Simulation summary

According to HSE06, the C-Ca pair (C(O)–Ca(Zr)) in monoclinic ZrO2 (charge -1, spin 1/2, on the O site with 3 Zr at a mean 2.09 Å, about C1 symmetry, nucleus: Zr with 6 O at 2.05 to 2.31 Å and 1 C at 2.25 Å, 2.25 Å from the atom with the most spin) (remark: the isotropic part lacks core polarization) has a ⁹¹Zr anisotropic hyperfine coupling constant b (A∥ = a + 2b) of -1.62 MHz.
At the PBEsol on HSE06 geometries level, the Si-vacancy pair (Si(Hf)–Va(O)) in HfZrO4 in Pc, #7 (polar orthorhombic phase, Hf and Zr in alternate (001) planes, charge +1, spin 1/2, on the O site with 2 Hf and 2 Zr at a mean 2.19 Å, about C1 symmetry, nucleus: Zr with 6 O at 2.06 to 2.27 Å, 3.4 Å from the atom with the most spin) (remark: hardly checked against measurements for such a metal; this charge is never the stable one; the orbital term is left out, and may be large; the isotropic part lacks core polarization) shows a ⁹¹Zr anisotropic hyperfine coupling constant b (A∥ = a + 2b) of -8.98 MHz.
At the r2SCAN on HSE06 geometries level, a vacancy of O next to interstitial H in ZrSiO4 in I41/amd (charge 0, spin 1/2, about Cs symmetry, nucleus: Zr with 7 O at 2.14 to 2.29 Å, with the most spin) (remark: hardly checked against measurements for such a metal; this charge is never the stable one; the orbital term is left out, and may be large; the isotropic part lacks core polarization; in a test radical the isotropic part was over 25% off the all-electron value) shows a ⁹¹Zr anisotropic hyperfine coupling constant b (A∥ = a + 2b) of -13.5 MHz.